Simulation summary

When Mg2Ga2Te2Se3 (P-3m1, No. 164) is calculated with DFT-LDA, the theoretical bandgap energy is 0.00 eV.
We ran r²SCAN on La2AgAuGa4 (Amm2, No. 38) and found that its formation energy from the elements is -0.64 eV atom⁻¹.
When SnSi5C6 (P-4m2, No. 115) is calculated with PET-MAD-S 1.6 (machine-learned potential) (remark: without LO-TO splitting), the ω_max(Γ) is 878 cm⁻¹.
When Ba3ZnS4 (R-3c, No. 167) is calculated with MACE-MPA-0 (machine-learned potential), the lowest Γ-point phonon frequency excluding acoustic modes (imaginary reported as negative) is 55.63 cm⁻¹.
We ran DFT-LDA on InGa3Al3Sb7 (R3m, No. 160) and found that its average volume per atom is 28.9 Å^3/atom.
We ran GGA-PBEsol on CrTa2NbN4 (R3m, No. 160) (remark: doubtful: this method may have relaxed the cell to another structure than the given one) and found that its average volume per atom is 10.1 Å^3/atom.
When unstrained NbC (Fm-3m) is measured, the Poisson's ratio is 0.227. When unstrained NbC (NaCl type, Fm-3m) is measured, the Debye temperature is 740 K (from elastic constants). When unstrained NbC (rock salt, Fm-3m) is measured, the C44 is 150 GPa (single crystal). We ran DFT-LDA on niobium carbide (Fm-3m, No. 225) (same cell size and shape as HfC) and found that its elastic stiffness coefficient c44 is 155.7 GPa, its isotropic Poisson ratio (VRH) is 0.200, its vL (polycrystal) is 7.947 km/s, its polycrystalline shear wave velocity is 4.869 km/s and its θD from the mean sound velocity is 699.1 K.
When Sr3MnFeO7 (Cmcm, No. 63) is calculated with r²SCAN (remark: not the ground state), the net magnetic moment μ is 0.58 μ_B/atom.